Computed values

## a parallel bilayer of GaS in AbbA BccB stacking, under a vertical pressure of 2 GPa, sites lettered from the bottom, anions in capitals
r²SCAN+rVV10 results
remark: not checked against measurements
interlayer spacing between the facing atomic planes: 2.922 Å
electrostatic potential step (vacuum above minus below): -20.5 mV
interlayer shear mode of rigid layers: 23.1 cm-1
interlayer breathing mode of rigid layers: 43.8 cm-1
mean electrostatic potential at the upper layer's atoms minus the lower's: -20.9 mV
electron transfer from the lower layer to the upper: 1.05 ×10¹² cm⁻²